First-principles data

PBEsol on HSE06 geometries predicts that a F–Mg defect pair (F_O–Mg_Al) in theta-aluminium oxide (charge +1, spin 1/2, on the O site with 3 Al at a mean 1.83 Å and the Al site with 6 O at a mean 1.93 Å, about C1 symmetry, nucleus: Al with 6 O at 1.87 to 1.98 Å, 1.98 Å from the atom with the most spin) (remark: HSE06, which gave the structure, may spread the hole too far; the isotropic part lacks core polarization) has a ²⁷Al isotropic hyperfine coupling constant of -10.6 MHz and a b(²⁷Al) = (A∥ − A_iso)/2 of 0.44 MHz. r2SCAN on HSE06 geometries gives a Zn–Zr defect pair (Zn_Al–Zr_Al) in wurtzite aluminum nitride (space group P6_3mc) (charge -1, spin 1/2, about Cs symmetry, nucleus: Al with 4 N at 1.84 to 1.90 Å, 3.26 Å from the atom with the most spin, mean of 2 alike) (remark: the isotropic part lacks core polarization) a ²⁷Al isotropic hyperfine coupling constant of 15.6 MHz and a b(²⁷Al) = (A∥ − A_iso)/2 of 1.24 MHz.